Computed values

MoSi$_{2}$ in I4/mmm, (001) cleavage through a layer of substitutional Se on Si sites, C11b structure, 2.44 Se per nm² or 1 per 4 primitive cells of the plane, charge-neutral cell, cleaved between atomic planes 1.33 Å apart, Si-terminated on both sides
functional: r2SCAN
rigid decohesion energy at an opening of 2.2 Å: 3.651 J/m2
unrelaxed cleavage energy at full separation: 3.955 J/m2